Computed values

compound, case, theory, remark, result
"InGaZnO4 (amorphous, quench rate = 270 K/ps)", "Zn atom (neighbours O at 1.87, 1.90 and 1.93 Å; nearest metal In at 2.99 Å; 1.94 Å from the defect) at an O vacancy (charge +2; the missing O was bonded to 1 In and 3 Zn; nearest metals Zn at 1.9 Å, Zn at 2.1 Å, In at 2.6 Å, Zn at 2.9 Å and Ga at 3.3 Å)", r²SCAN, "not checked against measurements; a learned potential made the glass; includes a lasting rearrangement of the glass; without the cell's charged background, about 0.2 eV higher per unit of positive charge; with the core hole its sign may differ", initial-state Zn 1s core-level binding energy shift relative to the Zn average in the defect-free film 0.62 eV; defect-induced initial-state shift in the Zn 1s binding energy of the same atom 0.81 eV
amorphous InGaZnO_x (In/Ga/Zn molar ratio 1/1/4), "Zn atom (bonded to 4 O; to 5 O without the defect; 2.30 Å from the defect) at interstitial H (charge +1; as a hydroxyl; nearest metals Zn at 2.3 Å, Ga at 2.5 Å, Zn at 2.5 Å, In at 2.6 Å and Zn at 2.9 Å)", r²SCAN, "not checked against measurements; a learned potential made the glass; includes a lasting rearrangement of the glass; without the cell's charged background, about 0.2 eV higher per unit of positive charge; with the core hole its sign may differ", initial-state Zn 1s core-level binding energy shift relative to the Zn average in the defect-free film 0.28 eV; defect-induced initial-state shift in the Zn 1s binding energy of the same atom 0.34 eV
amorphous InGaZnO_x (In/Ga/Zn molar ratio 1/2/1), "Zn atom (bonded to 4 O; 2.46 Å from the defect) at interstitial H (charge +1; as a hydroxyl; nearest metals Zn at 2.5 Å, Zn at 2.5 Å, Zn at 2.5 Å, Ga at 3.2 Å and Ga at 3.2 Å)", r²SCAN, "not checked against measurements; a learned potential made the glass; without the cell's charged background, about 0.2 eV higher per unit of positive charge; with the core hole its sign may differ", initial-state Zn 1s core-level binding energy shift relative to the Zn average in the defect-free film 0.04 eV; defect-induced initial-state shift in the Zn 1s binding energy of the same atom 0.28 eV
amorphous indium zinc oxide with an atomic In:Zn ratio of 1:5, "Zn atom (bonded to 4 O; 2.65 Å from the defect) at interstitial H (charge +1; as a hydroxyl; nearest metals Zn at 2.4 Å, Zn at 2.5 Å, Zn at 2.5 Å, Zn at 2.6 Å and Zn at 2.7 Å)", r²SCAN, "not checked against measurements; a learned potential made the glass; includes a lasting rearrangement of the glass; without the cell's charged background, about 0.2 eV higher per unit of positive charge; with the core hole its sign may differ", initial-state Zn 1s core-level binding energy shift relative to the Zn average in the defect-free film 0.27 eV; defect-induced initial-state shift in the Zn 1s binding energy of the same atom 0.12 eV
amorphous InGaZnO_x (In/Ga/Zn molar ratio 1/3/6), "Zn atom (bonded to 4 O; 3.67 Å from the defect) at interstitial H (charge +1; as a hydroxyl; nearest metals Zn at 2.5 Å, Zn at 2.5 Å, Zn at 2.5 Å, In at 2.6 Å and Zn at 3.1 Å)", r²SCAN, "not checked against measurements; a learned potential made the glass; without the cell's charged background, about 0.2 eV higher per unit of positive charge; with the core hole its sign may differ", initial-state Zn 1s core-level binding energy shift relative to the Zn average in the defect-free film 0.25 eV; defect-induced initial-state shift in the Zn 1s binding energy of the same atom 0.03 eV
amorphous gallium zinc oxide with an atomic Ga:Zn ratio of 5:1, "Zn atom (bonded to 4 O; 2.92 Å from the defect) at an O vacancy (charge +2; the missing O was bonded to 1 Ga and 2 Zn; nearest metals Ga at 2.3 Å, Zn at 2.9 Å, Ga at 2.9 Å, Zn at 2.9 Å and Ga at 3.3 Å)", r²SCAN, "not checked against measurements; a learned potential made the glass; without the cell's charged background, about 0.2 eV higher per unit of positive charge; with the core hole its sign may differ", initial-state Zn 1s core-level binding energy shift relative to the Zn average in the defect-free film 0.47 eV; defect-induced initial-state shift in the Zn 1s binding energy of the same atom 0.38 eV
amorphous indium zinc oxide with an atomic In:Zn ratio of 1:3, "Zn atom (bonded to 4 O; 3.16 Å from the defect) at an O vacancy holding one H (charge +1; as H on metal; the missing O was bonded to 2 In and 2 Zn; nearest metals Zn at 1.8 Å, Zn at 2.3 Å, In at 2.5 Å, In at 2.6 Å and Zn at 2.8 Å)", r²SCAN, "not checked against measurements; a learned potential made the glass; without the cell's charged background, about 0.2 eV higher per unit of positive charge; with the core hole its sign may differ", initial-state Zn 1s core-level binding energy shift relative to the Zn average in the defect-free film 0.03 eV; defect-induced initial-state shift in the Zn 1s binding energy of the same atom -0.12 eV
amorphous Ga-Zn oxide (Ga:Zn = 1:2), "Zn atom (bonded to 3 O; to 4 O without the defect; 2.01 Å from the defect) at an O vacancy (charge 0; the missing O was bonded to 1 Ga and 2 Zn; nearest metals Ga at 1.5 Å, Zn at 1.6 Å, Zn at 2.0 Å, Ga at 3.1 Å and Zn at 3.6 Å)", r²SCAN, not checked against measurements; a learned potential made the glass; with the core hole its sign may differ, initial-state Zn 1s core-level binding energy shift relative to the Zn average in the defect-free film 0.52 eV; defect-induced initial-state shift in the Zn 1s binding energy of the same atom 0.90 eV
amorphous InGaZnO_x (In/Ga/Zn molar ratio 3/1/1), "Zn atom (bonded to 5 O; to 4 O without the defect; 2.97 Å from the defect) at interstitial H (charge -1; as a hydroxyl; nearest metals Ga at 2.4 Å, Zn at 2.7 Å, Ga at 2.8 Å, Zn at 2.8 Å and Zn at 3.0 Å)", r²SCAN, "not checked against measurements; a learned potential made the glass; it may ionize in a larger cell; metals trap two of the electrons, and in HSE06 such forms are almost never as stable as charge +1; includes a lasting rearrangement of the glass; without the cell's charged background, about 0.2 eV higher per unit of positive charge; with the core hole its sign may differ", initial-state Zn 1s core-level binding energy shift relative to the Zn average in the defect-free film 0.26 eV; defect-induced initial-state shift in the Zn 1s binding energy of the same atom 0.09 eV
amorphous In-Ga-Zn oxide (In:Ga:Zn = 5:1:6), "Zn atom (bonded to 4 O; 3.57 Å from the defect) at an O vacancy holding two H (charge +2; as one H on metal and a hydroxyl; the missing O was bonded to 2 In and 1 Ga; nearest metals Ga at 1.7 Å, In at 2.1 Å, Zn at 3.2 Å, In at 3.3 Å and Zn at 3.4 Å)", r²SCAN, "not checked against measurements; a learned potential made the glass; without the cell's charged background, about 0.2 eV higher per unit of positive charge; with the core hole its sign may differ", initial-state Zn 1s core-level binding energy shift relative to the Zn average in the defect-free film 0.27 eV; defect-induced initial-state shift in the Zn 1s binding energy of the same atom 0.00 eV
amorphous InGaZnO_x (In/Ga/Zn molar ratio 1/1/2), "Zn atom (bonded to 4 O; 2.97 Å from the defect) at an O vacancy (charge 0; the missing O was bonded to 2 In and 2 Zn; nearest metals Zn at 1.7 Å, In at 1.7 Å, In at 2.3 Å, Zn at 3.0 Å and Ga at 3.5 Å)", r²SCAN, not checked against measurements; a learned potential made the glass; the structure isn't a minimum in HSE06; with the core hole its sign may differ, initial-state Zn 1s core-level binding energy shift relative to the Zn average in the defect-free film 0.21 eV; defect-induced initial-state shift in the Zn 1s binding energy of the same atom 0.16 eV
amorphous InGaZnO_x (In/Ga/Zn molar ratio 4/1/1), "Zn atom (bonded to 3 O and 1 H; to 4 O without the defect; 2.18 Å from the defect) at an O vacancy holding one H (charge +1; as H on metal; the missing O was bonded to 3 In and 1 Zn; nearest metals In at 2.0 Å, In at 2.2 Å, Zn at 2.3 Å, In at 2.4 Å and Zn at 3.2 Å)", r²SCAN, "not checked against measurements; a learned potential made the glass; without the cell's charged background, about 0.2 eV higher per unit of positive charge; with the core hole its sign may differ", initial-state Zn 1s core-level binding energy shift relative to the Zn average in the defect-free film 0.38 eV; defect-induced initial-state shift in the Zn 1s binding energy of the same atom 0.77 eV
amorphous In-Ga-Zn oxide (In:Ga:Zn = 5:1:3), "Zn atom (bonded to 4 O; 2.95 Å from the defect) at an O vacancy (charge 0; the missing O was bonded to 1 Ga and 2 Zn; nearest metals Ga at 1.6 Å, Zn at 1.7 Å, Zn at 1.7 Å, Zn at 3.0 Å and Zn at 3.2 Å)", r²SCAN, not checked against measurements; a learned potential made the glass; with the core hole its sign may differ, initial-state Zn 1s core-level binding energy shift relative to the Zn average in the defect-free film -0.06 eV; defect-induced initial-state shift in the Zn 1s binding energy of the same atom -0.03 eV
amorphous indium zinc oxide with an atomic In:Zn ratio of 2:1, "Zn atom (neighbours O at 1.93, 1.95, 1.97 and 1.98 Å; nearest metal In at 3.13 Å), pristine, quenched model 2", r²SCAN, not checked against measurements; a learned potential made the glass, initial-state Zn 1s core-level binding energy shift relative to the Zn average in the defect-free film -0.50 eV
amorphous InGaZnO_x (In/Ga/Zn molar ratio 3/1/2), "Zn atom (bonded to 4 O; 2.88 Å from the defect) at interstitial H (charge +1; as a hydroxyl; nearest metals In at 2.6 Å, In at 2.7 Å, In at 2.7 Å, Zn at 2.9 Å and Ga at 3.0 Å)", r²SCAN, "not checked against measurements; a learned potential made the glass; the structure isn't a minimum in HSE06; without the cell's charged background, about 0.2 eV higher per unit of positive charge; with the core hole its sign may differ", initial-state Zn 1s core-level binding energy shift relative to the Zn average in the defect-free film 0.25 eV; defect-induced initial-state shift in the Zn 1s binding energy of the same atom -0.04 eV
amorphous InGaZnO_x (In/Ga/Zn molar ratio 4/2/3), "Zn atom (bonded to 5 O; 3.65 Å from the defect) at interstitial H (charge -1; as H on metal; nearest metals In at 1.8 Å, Zn at 1.8 Å, Ga at 2.8 Å, In at 2.9 Å and Zn at 3.0 Å)", r²SCAN, "not checked against measurements; a learned potential made the glass; usually not the lowest form at this charge; without the cell's charged background, about 0.2 eV higher per unit of positive charge; with the core hole its sign may differ", initial-state Zn 1s core-level binding energy shift relative to the Zn average in the defect-free film 0.36 eV; defect-induced initial-state shift in the Zn 1s binding energy of the same atom -0.03 eV
amorphous InGaZnO_x (In/Ga/Zn molar ratio 2/1/1), "Zn atom (bonded to 4 O; 3.83 Å from the defect) at interstitial H (charge -1; as a hydroxyl; nearest metals In at 2.6 Å, In at 2.7 Å, Zn at 2.8 Å, Ga at 2.8 Å and Zn at 3.2 Å)", r²SCAN, "not checked against measurements; a learned potential made the glass; it may ionize in a larger cell; metals trap two of the electrons, and in HSE06 such forms are almost never as stable as charge +1; without the cell's charged background, about 0.2 eV higher per unit of positive charge; with the core hole its sign may differ", initial-state Zn 1s core-level binding energy shift relative to the Zn average in the defect-free film 0.62 eV; defect-induced initial-state shift in the Zn 1s binding energy of the same atom 0.23 eV
amorphous gallium zinc oxide with an atomic Ga:Zn ratio of 2:1, "Zn atom (bonded to 4 O; 3.98 Å from the defect) at an O vacancy holding one H (charge +1; as H on metal; the missing O was bonded to 2 Ga and 2 Zn; nearest metals Ga at 1.8 Å, Zn at 2.1 Å, Ga at 2.4 Å, Zn at 2.6 Å and Ga at 3.4 Å)", r²SCAN, "not checked against measurements; a learned potential made the glass; without the cell's charged background, about 0.2 eV higher per unit of positive charge; with the core hole its sign may differ", initial-state Zn 1s core-level binding energy shift relative to the Zn average in the defect-free film -0.23 eV; defect-induced initial-state shift in the Zn 1s binding energy of the same atom 0.01 eV
amorphous In-Zn oxide (In:Zn = 1:2), "Zn atom (bonded to 4 O; 2.45 Å from the defect) at interstitial H (charge +1; as a hydroxyl; nearest metals Zn at 2.4 Å, Zn at 2.6 Å, Zn at 2.6 Å, In at 2.7 Å and Zn at 2.8 Å)", r²SCAN, "not checked against measurements; a learned potential made the glass; without the cell's charged background, about 0.2 eV higher per unit of positive charge; with the core hole its sign may differ", initial-state Zn 1s core-level binding energy shift relative to the Zn average in the defect-free film 0.43 eV; defect-induced initial-state shift in the Zn 1s binding energy of the same atom 0.23 eV